Calculated properties

[PET-OMAD-S (machine-learned potential)] SrAl2Bi2 (space group P63/mmc): shear modulus (Hill average) = 23.31 GPa, Young's modulus (Hill average) = 58.08 GPa, elastic constant C11 = 69.96 GPa, elastic constant C12 = 24.70 GPa, elastic constant C13 = 24.00 GPa, elastic constant C33 = 58.67 GPa